Calculated properties

Au5Sb3 (space group Pmm2) / HSE03 (remark: doubtful) / near-Fermi-level density of states (DOS, window half-width ≈ 0.4 eV) 0.294 states/eV per atom